Computed values

r2SCAN meta-GGA gives a neutral O vacancy in Ir2HgO6 (P-31m) (27-atom cell, from the pure elements) a ΔE_f of 2.12 eV. GGA-PBEsol predicts that a neutral missing Mg atom (14-fold site) in tetragonal Sr4Mg3Al (P4/mmm, No. 123) (pure-element reservoirs, 32-atom supercell) has a ΔE_f of 0.65 eV.